Calculated properties

## bare amorphous InGaZnO4, etch step *In + *OH + HBr(g) → *In-Br + H2O(g) (HBr turning OH into H2O, with its Br going to In; once the site has reacted with 1 HBr), 1.16 nm² cell
r2SCAN+rVV10 results
remark: not checked against measurements; a higher saddle may lie on the way; one patch of a glass that a learned potential made; other bonds change too; the path doesn't form the gaseous product; the reference surface relaxed to a lower form
effective barrier including desorption, defined as the largest rise from any state to a later state: 1.31 eV

## fluorinated m-HfO2(-111) with 18.3 F/nm², ligand transfer F* + CCl4 → Cl* + CFCl3, which hands Cl to a top Hf atom (originally bonded to 5 F and 3 O), lateral cell area of 1.31 nm²
HSE06-D3(BJ)//r2SCAN+rVV10 results
remark: r2SCAN+rVV10 missed its lab check on barriers; a lower path may exist; other bonds change too; the product has a lower form; the starting site has a lower form; the surface is metastable, as it has a lower form
effective barrier including desorption, defined as the largest rise from any state to a later state: 1.43 eV